Calculated properties

| formula | space group | method | calculated band gap [eV] |
|---|---|---|---|
| SrSnSe<sub>2</sub> | Cm | HSE | 0.82 |